| Formula | Symmetry | System | Theory | Remark | Result |
|---|---|---|---|---|---|
| zinc-blende BP | F4̄3m, no. 216 | Sb-on-B substitution, 1E20 defects/cc, defect charge +2, free-carrier scattering off | PBEsol (partly with r²SCAN force constants) + T-matrix and Boltzmann transport | the same calculation in r2SCAN missed its lab check on dopants that give free carriers; from a small supercell, whose images affect the defect strongly | average phonon-defect scattering rate at 1.5 THz due to force-constant changes only 0.035 ns⁻¹; average phonon-defect scattering rate at 2 THz due to force-constant changes only 0.12 ns⁻¹; average phonon-defect scattering rate at 3 THz due to force-constant changes only 0.68 ns⁻¹; average phonon-defect scattering rate at 4 THz due to force-constant changes only 2.8 ns⁻¹; average phonon-defect scattering rate at 6 THz due to force-constant changes only 74 ns⁻¹; average phonon-defect scattering rate at 8 THz due to force-constant changes only 120 ns⁻¹ |
| C | Fd3̄m, no. 227 | F on a lattice site, q = +2, 1 unpaired spin, defect density 1e20 cm⁻³, without phonon-carrier scattering | r²SCAN + T-matrix and Boltzmann transport | this method missed its lab check on dopants that give free carriers; leaves out scattering by the defect's spin or reorientation | average phonon-defect scattering rate at 4 THz due to force-constant changes only 0.62 ns⁻¹; average phonon-defect scattering rate at 6 THz due to force-constant changes only 3.6 ns⁻¹; average phonon-defect scattering rate at 8 THz due to force-constant changes only 16 ns⁻¹; average phonon-defect scattering rate at 12 THz due to force-constant changes only 260 ns⁻¹; average phonon-defect scattering rate at 16 THz due to force-constant changes only 130 ns⁻¹; average phonon-defect scattering rate at 24 THz due to force-constant changes only 120 ns⁻¹ |
| sapphire (Al₂O₃) | - | Bi-on-Al substitution, neutral charge state, defect density 1×10²⁰ cm⁻³ | r²SCAN + T-matrix and Boltzmann transport | this method missed its lab check | average phonon-defect scattering rate at 2 THz due to force-constant changes only 0.72 ns⁻¹; average phonon-defect scattering rate at 3 THz due to force-constant changes only 3.9 ns⁻¹; average phonon-defect scattering rate at 4 THz due to force-constant changes only 14 ns⁻¹; average phonon-defect scattering rate at 6 THz due to force-constant changes only 150 ns⁻¹; average phonon-defect scattering rate at 8 THz due to force-constant changes only 180 ns⁻¹; average phonon-defect scattering rate at 12 THz due to force-constant changes only 200 ns⁻¹ |
| ZnTe | F-43m | Cd on Zn's site, neutral, 1e20 defects/cm³ | r²SCAN + T-matrix and Boltzmann transport | this method missed its lab check; a lower structure may have been missed; this charge state may not be the stable one | average phonon-defect scattering rate at 0.5 THz due to force-constant changes only 0.015 ns⁻¹; average phonon-defect scattering rate at 1 THz due to force-constant changes only 0.74 ns⁻¹; average phonon-defect scattering rate at 1.5 THz due to force-constant changes only 21 ns⁻¹; average phonon-defect scattering rate at 2 THz due to force-constant changes only 9.7 ns⁻¹ |
| zinc-blende SiC | - | Cr-on-Si substitution, 1×10^20 uncharged defects per cm³, each with 2 unpaired electrons | HSE06 (partly with r²SCAN force constants) + T-matrix and Boltzmann transport | the same calculation in r2SCAN missed its lab check; leaves out scattering by the defect's spin or reorientation; from a small supercell, whose images affect the defect strongly | average phonon-defect scattering rate at 2 THz due to force-constant changes only 0.060 ns⁻¹; average phonon-defect scattering rate at 3 THz due to force-constant changes only 0.31 ns⁻¹; average phonon-defect scattering rate at 4 THz due to force-constant changes only 1.0 ns⁻¹; average phonon-defect scattering rate at 6 THz due to force-constant changes only 6.5 ns⁻¹; average phonon-defect scattering rate at 8 THz due to force-constant changes only 53 ns⁻¹; average phonon-defect scattering rate at 12 THz due to force-constant changes only 31 ns⁻¹ |
| zinc-blende AlP | F-43m | Sb on P's site, neutral, 1e20 defects/cm³ | HSE06 (partly with r²SCAN force constants) + T-matrix and Boltzmann transport | the same calculation in r2SCAN missed its lab check | average phonon-defect scattering rate at 1 THz due to force-constant changes only 0.011 ns⁻¹; average phonon-defect scattering rate at 1.5 THz due to force-constant changes only 0.071 ns⁻¹; average phonon-defect scattering rate at 2 THz due to force-constant changes only 0.32 ns⁻¹; average phonon-defect scattering rate at 3 THz due to force-constant changes only 4.3 ns⁻¹; average phonon-defect scattering rate at 4 THz due to force-constant changes only 30 ns⁻¹; average phonon-defect scattering rate at 6 THz due to force-constant changes only 28 ns⁻¹ |
| AlAs | - | H-on-As substitution, 1×10²⁰ cm⁻³ neutral defects, hydrogen relaxed off-site into a vacancy–interstitial-like configuration | HSE06 (partly with r²SCAN force constants) + T-matrix and Boltzmann transport | the same calculation in r2SCAN missed its lab check | average phonon-defect scattering rate at 0.5 THz due to force-constant changes only 0.069 ns⁻¹; average phonon-defect scattering rate at 1 THz due to force-constant changes only 1.7 ns⁻¹; average phonon-defect scattering rate at 1.5 THz due to force-constant changes only 34 ns⁻¹; average phonon-defect scattering rate at 2 THz due to force-constant changes only 160 ns⁻¹; average phonon-defect scattering rate at 3 THz due to force-constant changes only 74 ns⁻¹; average phonon-defect scattering rate at 4 THz due to force-constant changes only 89 ns⁻¹ |
| rutile SnO₂ | - | Pt-on-Sn substitution, neutral charge state, defect density 1×10²⁰ cm⁻³ | HSE06 (partly with r²SCAN force constants) + T-matrix and Boltzmann transport | the same calculation in r2SCAN missed its lab check | average phonon-defect scattering rate at 1.5 THz due to force-constant changes only 0.25 ns⁻¹; average phonon-defect scattering rate at 2 THz due to force-constant changes only 0.87 ns⁻¹; average phonon-defect scattering rate at 3 THz due to force-constant changes only 9.6 ns⁻¹; average phonon-defect scattering rate at 4 THz due to force-constant changes only 30 ns⁻¹; average phonon-defect scattering rate at 6 THz due to force-constant changes only 34 ns⁻¹; average phonon-defect scattering rate at 8 THz due to force-constant changes only 59 ns⁻¹ |
| wurtzite AlN | P63mc | Mn on Al's site, neutral, 4 unpaired electrons, 1e20 defects/cm³ | r²SCAN + T-matrix and Boltzmann transport | this method missed its lab check; leaves out scattering by the defect's spin or reorientation | average phonon-defect scattering rate at 2 THz due to force-constant changes only 0.77 ns⁻¹; average phonon-defect scattering rate at 3 THz due to force-constant changes only 4.2 ns⁻¹; average phonon-defect scattering rate at 4 THz due to force-constant changes only 15 ns⁻¹; average phonon-defect scattering rate at 6 THz due to force-constant changes only 98 ns⁻¹; average phonon-defect scattering rate at 8 THz due to force-constant changes only 81 ns⁻¹; average phonon-defect scattering rate at 12 THz due to force-constant changes only 45 ns⁻¹ |
| zinc-blende BN | - | Y-on-B substitution, neutral charge state, defect density 1×10²⁰ cm⁻³ | HSE06 (partly with r²SCAN force constants) + T-matrix and Boltzmann transport | the same calculation in r2SCAN missed its lab check; from a small supercell, whose images affect the defect strongly | average phonon-defect scattering rate at 3 THz due to force-constant changes only 1.8 ns⁻¹; average phonon-defect scattering rate at 4 THz due to force-constant changes only 7.1 ns⁻¹; average phonon-defect scattering rate at 6 THz due to force-constant changes only 77 ns⁻¹; average phonon-defect scattering rate at 8 THz due to force-constant changes only 550 ns⁻¹; average phonon-defect scattering rate at 12 THz due to force-constant changes only 200 ns⁻¹; average phonon-defect scattering rate at 16 THz due to force-constant changes only 150 ns⁻¹ |
| GaAs | - | Nb-on-Ga substitution, 1×10^20 uncharged defects per cm³, each with 2 unpaired electrons | PBEsol (partly with r²SCAN force constants) + T-matrix and Boltzmann transport | the same calculation in r2SCAN missed its lab check; leaves out scattering by the defect's spin or reorientation; from a small supercell, whose images affect the defect strongly | average phonon-defect scattering rate at 0.5 THz due to force-constant changes only 0.045 ns⁻¹; average phonon-defect scattering rate at 1 THz due to force-constant changes only 1.0 ns⁻¹; average phonon-defect scattering rate at 1.5 THz due to force-constant changes only 11 ns⁻¹; average phonon-defect scattering rate at 2 THz due to force-constant changes only 57 ns⁻¹; average phonon-defect scattering rate at 3 THz due to force-constant changes only 37 ns⁻¹; average phonon-defect scattering rate at 4 THz due to force-constant changes only 3.7 ns⁻¹ |
| Ge | - | Ti on a lattice site, neutral charge state, defect density 1×10²⁰ cm⁻³ | r²SCAN + T-matrix and Boltzmann transport | this method missed its lab check | average phonon-defect scattering rate at 0.5 THz due to force-constant changes only 0.11 ns⁻¹; average phonon-defect scattering rate at 1 THz due to force-constant changes only 2.1 ns⁻¹; average phonon-defect scattering rate at 1.5 THz due to force-constant changes only 21 ns⁻¹; average phonon-defect scattering rate at 2 THz due to force-constant changes only 140 ns⁻¹; average phonon-defect scattering rate at 3 THz due to force-constant changes only 68 ns⁻¹; average phonon-defect scattering rate at 4 THz due to force-constant changes only 11 ns⁻¹ |
| InN | - | Ga-on-In substitution, neutral charge state, defect density 1×10²⁰ cm⁻³ | r²SCAN + T-matrix and Boltzmann transport | this method missed its lab check | average phonon-defect scattering rate at 0.5 THz due to force-constant changes only 0.0040 ns⁻¹; average phonon-defect scattering rate at 1 THz due to force-constant changes only 0.067 ns⁻¹; average phonon-defect scattering rate at 1.5 THz due to force-constant changes only 0.38 ns⁻¹; average phonon-defect scattering rate at 2 THz due to force-constant changes only 1.4 ns⁻¹; average phonon-defect scattering rate at 3 THz due to force-constant changes only 18 ns⁻¹; average phonon-defect scattering rate at 4 THz due to force-constant changes only 17 ns⁻¹ |
| β-Si₃N₄ | P6₃/m, no. 176 | P-on-Si substitution, charge state -1, off-site P (interstitial–vacancy-like), free-carrier scattering neglected, defect concentration 1×10²⁰ cm⁻³ | r²SCAN + T-matrix and Boltzmann transport | this method missed its lab check on dopants that give free carriers; the defect's scattering is probably a little low; this method makes the pure crystal's conductivity far too high | average phonon-defect scattering rate at 2 THz due to force-constant changes only 0.55 ns⁻¹; average phonon-defect scattering rate at 3 THz due to force-constant changes only 6.9 ns⁻¹; average phonon-defect scattering rate at 4 THz due to force-constant changes only 9.4 ns⁻¹; average phonon-defect scattering rate at 6 THz due to force-constant changes only 110 ns⁻¹; average phonon-defect scattering rate at 8 THz due to force-constant changes only 140 ns⁻¹; average phonon-defect scattering rate at 12 THz due to force-constant changes only 130 ns⁻¹ |
| β-Ga2O3 | C2/m | Be on Ga's site, tetrahedral Ga site, charge -1, no free-carrier scattering, 1e20 defects/cm³ | HSE06 (partly with r²SCAN force constants) + T-matrix and Boltzmann transport | the same calculation in r2SCAN missed its lab check on dopants that give free carriers; the defect's scattering is probably a little low; the change in the bonds probably reaches beyond the atoms calculated | average phonon-defect scattering rate at 1.5 THz due to force-constant changes only 0.56 ns⁻¹; average phonon-defect scattering rate at 2 THz due to force-constant changes only 2.9 ns⁻¹; average phonon-defect scattering rate at 3 THz due to force-constant changes only 29 ns⁻¹; average phonon-defect scattering rate at 4 THz due to force-constant changes only 55 ns⁻¹; average phonon-defect scattering rate at 6 THz due to force-constant changes only 41 ns⁻¹ |
| GaP | - | B-on-Ga substitution, neutral charge state, defect density 1×10²⁰ cm⁻³ | r²SCAN + T-matrix and Boltzmann transport | this method missed its lab check | average phonon-defect scattering rate at 0.5 THz due to force-constant changes only 0.0036 ns⁻¹; average phonon-defect scattering rate at 1 THz due to force-constant changes only 0.062 ns⁻¹; average phonon-defect scattering rate at 1.5 THz due to force-constant changes only 0.41 ns⁻¹; average phonon-defect scattering rate at 2 THz due to force-constant changes only 2.1 ns⁻¹; average phonon-defect scattering rate at 3 THz due to force-constant changes only 26 ns⁻¹ |